Calculated properties

C (carbon) [Fd-3m], B-Al pair (B_{C}–Al_{C}), charge 0, atom: Al with 3 C at 1.78 Å and 1 B at 1.93 Å, part of the defect | HSE06 ΔSCF on r2SCAN geometries (remark: such values missed their lab check, which had only other elements; one k-point can split like atoms by about 0.3 eV) | ΔEB(Al 2p) relative to Al_C (q = -1) 2.55 eV
monoclinic zirconium oxide, Ge-Al pair (Ge_{Zr}–Al_{Zr}), charge -1, atom: Al with 6 O at 1.88 to 2.23 Å, part of the defect | HSE06 ΔSCF on r2SCAN geometries (remark: such values missed their lab check, which had only other elements) | ΔEB(Al 2p) relative to Al_Zr (q = -1) -0.30 eV
wurtzite GaN [P63mc], Al on Ga's site next to interstitial Li, charge +1, atom: Al with 4 N at 1.89 to 1.92 Å, part of the defect | r2SCAN ΔSCF (remark: such values missed their lab check, which had only other elements) | ΔEB(Al 2p) relative to Al_Ga (q = 0) 0.44 eV | initial-state contribution to the Al 2p core-level shift relative to substitutional Al on the Ga site in charge state 0 0.43 eV | Al 2p XPS shift due to final-state effects (referenced to aluminum substituting for gallium in the 0 charge state) 0.01 eV
Al2O3-covered 4H-SiC(0001), Al atom (bonded to 4 O at 1.71 to 1.78 Å; 3.0 Å from the defect's centre; 5.8 Å into the amorphous Al2O3 from the interface at the Si face (0001) of 4H-SiC) at an O vacancy (charge +2; 2.9 Å into the amorphous Al2O3 from the interface at the Si face (0001) of 4H-SiC) in a stack | PBEsol ΔSCF on HSE06 geometries (remark: atoms' shifts narrowly missed their lab check; one small model of the interface; includes a wider rearrangement of the stack; atoms move off their sites; the frozen core made Al's shifts 12% off in test molecules) | Al 2p CLS vs. the same atom with the defect absent 0.26 eV | initial-state component of the Al 2p CLS vs. the same atom in the defect-free cell 0.16 eV | contribution of final-state screening to the aluminum 2p XPS shift compared with the same atom without the defect 0.10 eV
a-HfO2-coated a-Al2O3, Al atom (bonded to 4 O at 1.81 to 2.06 Å; 1.7 Å from the defect's centre; at the interface) at an O vacancy (charge -2; 0.5 Å into the amorphous HfO2 from the interface) in a stack | HSE06 ΔSCF (remark: atoms' shifts narrowly missed their lab check; one small model of the interface; includes a wider rearrangement of the stack; the frozen core made Al's shifts 12% off in test molecules) | Al 2p CLS vs. the same atom with the defect absent -1.33 eV
zinc-blende aluminium arsenide [F-43m], Te-C pair (Te_{As}–C_{As}), charge 0, atom: Al with 1 C at 1.99 Å, 2 As at 2.50 Å and 1 Te at 2.77 Å, 2.0 Å from the defect | HSE06 ΔSCF on r2SCAN geometries (remark: such values missed their lab check, which had only other elements; one k-point can split like atoms by about 0.3 eV) | Al 2p XPS chemical shift relative to the defect-free host 0.29 eV
Ge(001)–Al2O3 interface, Al atom (bonded to 5 O at 1.76 to 2.08 Å; 3.6 Å from the defect's centre; 4.5 Å into the amorphous Al2O3 from the interface) at an O vacancy (charge +2; 3.5 Å into the amorphous Al2O3 from the interface) in a stack | r2SCAN ΔSCF on HSE06 geometries (remark: atoms' shifts narrowly missed their lab check; one small model of the interface; includes a wider rearrangement of the stack; the frozen core made Al's shifts 12% off in test molecules) | Al 2p CLS vs. the same atom with the defect absent 1.74 eV
SiO2/Al0.25Ga0.75N (polar faces), Al atom (bonded to 4 N at 1.89 to 1.92 Å; 5.6 Å from the defect's centre; 3.9 Å into the Al0.25Ga0.75N from the interface at the N face (000-1) of Al0.25Ga0.75N) at interstitial H (charge +1; 5.1 Å into the Al0.25Ga0.75N from the interface at the N face (000-1) of Al0.25Ga0.75N) in a stack | PBEsol ΔSCF on HSE06 geometries (remark: atoms' shifts narrowly missed their lab check; one small model of the interface; the frozen core made Al's shifts 12% off in test molecules; not converged with the cell's size) | Al 2p binding energy shift referenced to the average in the interior of defect-free Al0.25Ga0.75N 0.14 eV | ΔE_init(Al 2p) relative to the mean binding energy inside defect-free Al0.25Ga0.75N 0.12 eV
a-Al2O3 on (-201)-oriented β-Ga2O3, Al atom (bonded to 5 O at 1.76 to 2.04 Å; 3.2 Å from the defect's centre; 3.8 Å into the amorphous Al2O3 from the interface) at an O vacancy (charge +2; 1.9 Å into the amorphous Al2O3 from the interface) in a stack | PBEsol ΔSCF on HSE06 geometries (remark: atoms' shifts narrowly missed their lab check; one small model of the interface; the glass has partly ordered; the frozen core made Al's shifts 12% off in test molecules) | Al 2p CLS vs. the same atom with the defect absent 1.36 eV | initial-state component of the Al 2p CLS vs. the same atom in the defect-free cell 1.37 eV | contribution of final-state screening to the aluminum 2p XPS shift compared with the same atom without the defect -0.01 eV
alpha-aluminium oxide [R-3c], Zr-Ge pair (Zr_{Al}–Ge_{Al}), charge -2, atom: Al with 3 O at 1.79 Å, 2.5 Å from the defect | r2SCAN ΔSCF (remark: such values missed their lab check, which had only other elements) | Al 2p XPS chemical shift relative to the defect-free host -1.26 eV | initial-state contribution to the Al 2p core-level shift relative to the perfect crystal -0.77 eV | final-state term of the Al 2p CLS (referenced to the defect-free bulk) -0.49 eV
Al2O3/Al0.25Ga0.75N(0001), Al atom (bonded to 4 N at 1.89 to 1.92 Å; 3.7 Å from the defect's centre; 4.1 Å into the Al0.25Ga0.75N from the interface at the N face (000-1) of Al0.25Ga0.75N) at interstitial H (charge +1; 5.4 Å into the Al0.25Ga0.75N from the interface at the N face (000-1) of Al0.25Ga0.75N) in a stack | HSE06 ΔSCF (remark: atoms' shifts narrowly missed their lab check; one small model of the interface; the glass has partly ordered; the frozen core made Al's shifts 12% off in test molecules) | Al 2p CLS vs. the same atom with the defect absent 0.41 eV
amorphous ZrO2 on amorphous Al2O3, Al atom (bonded to 4 O at 1.76 to 1.95 Å and 1 Zr at 3.20 Å; 1.8 Å from the defect's centre; 1.0 Å into the amorphous Al2O3 from the interface) at an O vacancy (charge +1; spin moment 1 μB; 0.5 Å into the amorphous Al2O3 from the interface) in a stack | HSE06 ΔSCF (remark: atoms' shifts narrowly missed their lab check; one small model of the interface; the mean of any spin-split line; includes a move of the unpaired electrons, which photoemission may not show; the frozen core made Al's shifts 12% off in test molecules) | Al 2p binding energy shift relative to the average inside the defect-free amorphous Al2O3 -0.73 eV